CsSrH3 (space group No. 221) (+1% [001] uniaxial strain) was studied in PET-OMat-S (machine-learned potential), where its E(ε) − E(0) equals 0.305 meV atom⁻¹ and its uniaxial stress σ (positive in tension) equals 0.407 GPa.

Within EAM (force field), Ti2Cu3Ag3 (space group No. 25) (under biaxial strain of -1.2% in the (001) plane) is found to have an E(ε) − E(0) of 2.172 meV atom⁻¹ and an average of the two in-plane principal stresses (tension taken as positive) of -1.873 GPa.